Computed values

Crystal; Symmetry; System; Method; Remark; Result
AlPS4; I222; -; GW (G0W0@r²SCAN); -; calculated lowest direct band-gap energy E_dir 4.731 eV
cubic ScAuZnAl; F-43m; -; GGA-PBEsol; -; incompressibility 113 GPa
MnIr8; I4/mmm; -; r²SCAN; -; "D(E) averaged from about 0.2 eV below to about 0.2 eV above EF 0.760 states/eV per atom; spin polarization near the Fermi level 4.02 %; largest local spin magnetic moment μ_spin 3.377 μ_B"
GeSi7; P-4m2; -4.5% uniaxial strain along [001]; GFN1-xTB (tight binding); doubtful: the gap is so narrow that the bands may be crossed or inverted; calculated lowest direct band-gap energy E_dir 0.194 eV
monoclinic InGa2NSb2; Cm; -; HSE03; -; cell volume per atom 23.4 Å3/atom
tetragonal LaRh2Si2N; I4/mmm; -; r²SCAN; -; "cell parameter a 4.027 angstrom; unit-cell edge length c 11.73 angstrom; ρ_calc 7.244 g/cc; mean nearest-neighbor separation 2.121 angstrom"
cubic HfCu3; Pm-3m; in the unit cell of VCu3; AM05+SOC; -; D(E) averaged from about 0.2 eV below to about 0.2 eV above EF 1.014 states/eV per atom
monoclinic Al4N3P; Pm; -; HSE06; -; calculated lowest direct band-gap energy E_dir 1.439 eV